First-principles data

r²SCAN predicts that Nb₄InZnC₂ in P6̄m2 has a D(E) averaged from about 0.2 eV below to about 0.2 eV above EF of 0.385 states/eV per atom.